DFT results

| crystal | space group | case | functional | remark | density of states within about 0.4 eV of the Fermi level [states/eV per atom] |
|---|---|---|---|---|---|
| AlB2-type TiB2 | P6/mmm | Nb substituting for Ti, 12.5% Nb | r2SCAN meta-GGA | - | 0.169 |
| Hf2TaRu | #123 | Zr_Hf, 1 in every 16 substituted | r2SCAN+SOC | - | 0.805 |
| TaMo3S4Se4 | - | N_S (site 2 of 4) in a sheet, 1 in every 12 substituted | r2SCAN meta-GGA | - | 0.274 |
| cubic Laves phase NbCo2 | - | Rh_Co, 1 in every 16 substituted | GGA-PBEsol | - | 1.504 |
| Sr2Au3Al4Sb | P-4m2 | - | r2SCAN meta-GGA | - | 0.401 |
| Hf4InTe8 | #166 | V_Hf^0 (site 1 of 2), supercell of 26 atoms | HSE06 hybrid DFT | - | 0.228 |
| Ti2CN | P3m1 | Sn substituting for Ti (site 1 of 6), 1 in 24 | BEEF-vdW | - | 0.334 |
| W2P3 | C2/m | - | GGA-PBEsol | - | 0.359 |
| WMoCu2Al8 | #149 | In_Al (next to 6 Al, 3 Cu and 3 W), 1 in every 24 substituted | HSEsol | - | 0.416 |
| Ca2CoPtN | #123 | - | GAM | - | 0.524 |
| Pd2Si | #129 | - | GGA-PBEsol | - | 0.177 |
| MgCr5Te3Se5 | #8 | - | TPSS | doubtful: the average over energy may be far from the value at the Fermi level itself, and can even change the other way | 0.203 |